ordered GeS<sub>0.6</sub>Te<sub>0.4</sub> (R-3m) by SevenNet-l3i5 (machine-learned potential) → volume 22.9 Å³/atom
Ba<sub>2</sub>Ag<sub>2</sub>CTe (P-6m2) by DFT (LDA) → calculated band gap 0.00 eV
CdV<sub>2</sub>O<sub>6</sub> (C2/m), on the lattice of ZnV2O6 by DFT-PBEsol → calculated smallest direct gap 2.406 eV
hcp Tc, at 5 GPa by DFT-PBE → density of states within about 0.2 eV of the Fermi level 1.031 states/eV per atom, mean Fermi velocity 5.242 10⁵ m/s